First-principles data

| formula | space group | system | method | remark | result |
|---|---|---|---|---|---|
| Hf2PbC (hafnium lead carbide) | P63/mmc | - | r2SCAN + Boltzmann transport | this method missed its lab check | phonon-limited resistivity at 373 K (along a) 16.1 μΩ cm; phonon-limited resistivity at 373 K (along c) 66.6 μΩ cm; phonon-limited resistivity at 373 K (averaged over directions) 21.6 μΩ cm |
| Si substituting for Ni at the coincidence interface of Si-terminated NiSi2(111) with Ti-terminated TiN(111) | - | antisite coverage of 1 per 0.88 nm², lattice matching 7:12 (surface cells), θ = 10.9°, ε(TiN) = -2.8%, -2.8% | RPBE | not checked against measurements; an idealized interface, with no sites tried inside the TiN | segregation energy from a substitutional site in bulk NiSi2 (negative if bound) (most stable site) -0.86 eV |
| ion-pair production in the gas phase (e + AlHF2 → AlHF⁺ + F⁻ + e) | - | - | CCSD(T)//ωB97X-D3(BJ) | not checked against measurements | thermochemical threshold energy at 0 K 11.19 eV |
| polar orthorhombic (Pca21) HfO2 with Y on 3.12% of the cation sites and Ta on 3.12% of the cation sites | - | stress-free, one quasi-random Hf30YTaO64 cell, uniform polarization reversal with oxygen crossing the cation planes, through Pbcm | PBEsol | not checked against measurements | switching barrier 164.8 meV per formula unit; energy of the reversed state relative to the start, with the dopants left in place 0.2 meV per formula unit; spontaneous polarization (half the charge switched along c) 67.8 μC/cm² |
| reaction Ta((CH3)3CN)(CH3NCH2)(N(CH3)2)2* → Ta((CH3)3CN)(N(CH3)2)2* + CH3NCH2* on N-terminated ε-TaN(10-11) | - | - | harmonic transition-state theory on RPBE//rev-vdW-DF2 | - | log10 of the forward rate constant in s⁻¹ (200 °C) 11.1; log10 of the forward rate constant in s⁻¹ (300 °C) 11.4; log10 of the forward rate constant in s⁻¹ (400 °C) 11.6; log10 of the backward rate constant in s⁻¹ (300 °C, per site at unit coverages) -4.6 |
| Si32C16O48H32 supercell representing OSG (SiCOH) with one CH2 bridge per three oxygen bridges | - | reaction Si-O + HBr → Si-Br + H-O of one molecule with one Si-O bond, one bond chosen for product stability, 1.62 Å long, coordination 4 O at the attacked Si and 2 Si at the leaving O, angle at that O 131° | r2SCAN on r2SCAN+rVV10 geometries | barely checked against measurements; the glass is a bond-switching model; probably about 0.2 eV too low, to judge by coupled cluster on molecules; the highest of 2 saddles | transition-state energy (relative to the free gas and the empty glass) 1.80 eV; activation barrier (from the molecule's lowest state beside the bond) 1.96 eV |
| Si(001) with an overlayer of SiO2 (model 4) | - | O atom (bonded to 2 Si at 1.63 to 1.64 Å with an angle of 138°; 3.2 Å from the defect's centre; 0.1 Å into the Si from the interface) at a Si dangling bond (backed by three Si, a centre of the Pb family) (charge 0; spin moment 1 μB; 1.3 Å into the Si from the interface) in a stack | PBEsol ΔSCF on HSE06 geometries | atoms' shifts narrowly missed their lab check; one small model of the interface; the mean of any spin-split line | core-level O 1s binding-energy shift (relative to the same atom without the defect) -0.14 eV |
| amorphous SiO2 with 4.1 OH/nm² | - | bis(cyclopentadienyl)dihydridomolybdenum adsorbed on a full inhibitor layer of (dimethylamino)trimethylsilane (bound by SiMe3(NMe2) + H* → SiC3H9* + C2H7N; 2.8 per nm²), less one molecule per cell,, 1.45 nm² supercell, gas pressure 10 Pa | transition-state theory on rev-vdW-DF2//r2SCAN+rVV10 | not checked against measurements; one patch of a glass that a learned potential made; the slab has a lower form; with estimated vibrations | log10 of the equilibrium fractional coverage by the intact molecule, ignoring reactions (250 °C) -7.5 |
| InGaZnO4 (R3m) with Lu on 25% of the Ga sites (3.1×10²¹ cm⁻³) | - | crystal with Ga and Zn in separate layers, periodic array of neutral dopants, at the undoped r2SCAN lattice, no spin-orbit coupling | LAK on r2SCAN geometries | not checked against measurements | dopant scattering potential for electrons (rms matrix element times cell volume, between states 1.12 Å⁻¹ apart and 2.69 eV from the band edge) 66 eV Å³ |
| Al3Sc (scandium trialuminide) | Pm-3m | dissolved Ge, Δμi ≤ 0 and vacancy E_f ≥ 0 as the only bounds on the rich limits, no limits from other compounds | optB86b-vdW on r2SCAN geometries | the same calculation in r2SCAN missed its lab check | equilibrium activation energy of diffusion by Al vacancies, from its most stable site (Al-rich) 2.29 eV; equilibrium activation energy of diffusion by Al vacancies, from its most stable site (Sc-rich) 1.65 eV |
| hcp Mg | P63/mmc | - | RPBE | not checked against measurements | Fermi surface area summed over both spins 31.6 Å⁻²; mean Fermi velocity 11.5 ×10⁵ m/s; density of states at the Fermi level 0.428 states/(eV atom) |
| bare Cu(111) substrate | - | ordered monolayer of the thiol C18H38S (R-SH → RS* + ½ H2, R = octadecyl), surface density 3.64 molecules per nm², 1 in each cell | rev-vdW-DF2 | without the metal adatoms that real thiolates bind | number of gauche bonds in the tails 0 per cell; mean number of bonds to the surface 2 per molecule; mean bond length from the molecule's S to the surface's Cu 2.29 Å |
| bond scission of adsorbed SiClOH that gives OH* and SiCl* on the Si-terminated (110) surface of Mo5Si3 | - | - | rev-vdW-DF2 | not checked against measurements | reaction energy (each species adsorbed separately) 0.19 eV |
| a free-standing (110) film of 7 cation layers cut from polar orthorhombic (Pca21) HfO2 | - | polar axis c, bare | HSE06 on r2SCAN+rVV10 geometries | not checked against measurements; the k-mesh can miss a band edge | ionisation energy (face with the higher vacuum level) 6.20 eV; ionisation energy (face with the lower vacuum level) 6.08 eV; electron affinity (face with the higher vacuum level) 1.59 eV; electron affinity (face with the lower vacuum level) 1.46 eV; theoretical band gap (counting any surface states) 4.62 eV |
| abstraction reaction SiH(CH3)3 + OH → Si(CH3)3 + H2O in the gas phase | - | - | transition-state theory with Eckart tunneling on ωB97M-V//ωB97X-D3(BJ) | overstated, as the saddle lies below the reactants | log10 of the rate constant in cm³ molecule⁻¹ s⁻¹ (100 °C, high-pressure limit) -10.5; log10 of the rate constant in cm³ molecule⁻¹ s⁻¹ (200 °C, high-pressure limit) -10.6; log10 of the rate constant in cm³ molecule⁻¹ s⁻¹ (300 °C, high-pressure limit) -10.7; log10 of the rate constant in cm³ molecule⁻¹ s⁻¹ (400 °C, high-pressure limit) -10.8 |
| gaseous ZrBr3⁻ | - | triplet, anion of: zirconium tribromide | r2SCAN-D4//ωB97X-D3(BJ) | the singlet is spin-contaminated, so the true gap may differ much; a ground state's spin is unsure | electronic energy of the singlet relative to the triplet 0.07 eV |
| PdP3 | Im-3 | r2SCAN structure | PBEsol + Boltzmann transport with a constant relaxation time | the same calculation in r2SCAN missed its lab check on Hall coefficients for a constant mean free path | ordinary weak-field Hall coefficient at 295 K (negative if electron-like) 4.12 ×10⁻¹⁰ m³/C |
| amorphous In-Ga-Zn-O (In:Ga:Zn = 1:2:1) | - | Ga atom (bonded to 4 O; 3.89 Å from the defect) at an O vacancy holding one H (charge +1; as H on metal; the missing O was bonded to 1 In, 2 Ga and 1 Zn; nearest metals Ga at 1.8 Å, Ga at 2.1 Å, In at 2.2 Å, Zn at 2.4 Å and Zn at 3.6 Å) | r²SCAN | not checked against measurements; a learned potential made the glass; without the cell's charged background, about 0.2 eV higher per unit of positive charge; with the core hole its sign may differ | initial-state Ga 1s binding-energy shift (relative to its element's mean in the defect-free film) 0.00 eV; initial-state Ga 1s binding-energy shift (relative to the same atom without the defect) 0.16 eV |
| gaseous vtms | - | 10 Pa in 100 Pa of N2, vtms: vinyltrimethylsilane, SiC5H12 | unimolecular rate theory on r2SCAN-D4//PBE0-D3(BJ) | the same calculation in ωB97M-V missed its lab check on main-group rates; faster routes may be missing | log10 of an upper bound on the total one-step unimolecular decomposition rate in s⁻¹ (100 °C) -29.2; log10 of an upper bound on the total one-step unimolecular decomposition rate in s⁻¹ (200 °C) -19.1; log10 of an upper bound on the total one-step unimolecular decomposition rate in s⁻¹ (300 °C) -12.5; log10 of an upper bound on the total one-step unimolecular decomposition rate in s⁻¹ (400 °C) -7.8; temperature at which an upper bound on the total one-step unimolecular decomposition rate reaches 0.01 s⁻¹ 590 °C |
| the reaction PH3* → PH2* + H* on Si-terminated MnP-type RhSi(011) (axes b < a < c) | - | - | r2SCAN+rVV10//rev-vdW-DF2 | the same calculation in rev-vdW-DF2 missed its lab check; the barrier may be too low, as DFT didn't follow the whole path | activation barrier from the adsorbed reactant 0.41 eV; energy of the transition state relative to the gas-phase reactant -0.83 eV |
| adsorbed HF on bare Ta(110) | - | coverage 0.81 × 10¹⁴ cm⁻², molecular state | rev-vdW-DF2 | the same calculation in r2SCAN+rVV10 missed its lab check; at best metastable, as a reacted form is lower in r2SCAN+rVV10 | adsorption energy (negative if bound) -0.30 eV |
| the reaction cyclo[C(CHCH)CHCHCHCH]* + O* → cyclo[C(CHCH)CCHCHCH]* + OH* on Rh(211) | - | - | rev-vdW-DF2 | not checked against measurements | reaction energy (each species adsorbed separately) -0.22 eV |
| Ru2Al3 | I4/mmm | O diffusing interstitially, fastest diffusion direction, in the (001) plane, p(H2O) = p(H2) = 1 bar, assuming a dilute solution and no compound formation | RPBE + harmonic transition-state theory on rescaled r2SCAN geometries and vibrations | not checked against measurements | log10 of the permeability in atoms/(m s) (100 °C) -4.5; log10 of the permeability in atoms/(m s) (400 °C) 6.6; log10 of the permeability in atoms/(m s) (800 °C) 11.9 |
| an isolated pair of neutral H and Sr atoms | - | lowest electronic state found, classical scattering by the repulsive part of the potential, Sr striking H at rest, by laboratory energy | scalar-relativistic r2SCAN | not checked against measurements | nuclear stopping cross section (at 8792 eV) 221 eV Å²; nuclear stopping cross section (at 26377 eV) 284 eV Å²; nuclear stopping cross section (at 87925 eV) 309 eV Å²; nuclear stopping cross section (at 263774 eV) 293 eV Å² |